Calculated properties

Hf1 K2 Li2 Se4 (space group C2/m, no. 12) by HSE06 → lowest zone-center optical phonon frequency (negative if imaginary) 62.13 cm-1